Simulation summary

rigid-ion Morse (force field) gives Sn2SiGeO8 in Immm a lowest ω_opt(Γ) (< 0 if imaginary) of -78.42 cm⁻¹.
PET-OMat-S (machine-learned potential) gives Al2Zr5C3 in R-3m a lowest ω_opt(Γ) (< 0 if imaginary) of 56.78 cm⁻¹.
EAM (force field) gives PdCo5 in R32 a lowest ω_opt(Γ) (< 0 if imaginary) of 111.4 cm⁻¹.
PBE+D4 predicts that AgCuCl2 in P-4m2 (under 3 GPa pressure) has a lowest ω_opt(Γ) (< 0 if imaginary) of -104.0 cm⁻¹.